DFT results

| crystal | symmetry | method | remark | MgB2C2–CdB2C2 mixing energy (Pnnm endmembers as reference) [meV/atom] |
|---|---|---|---|---|
| ordered Mg0.5Cd0.5B2C2 | P2/m | SOGGA | doubtful: the cell and its end members may not have kept one structure | 7.189 |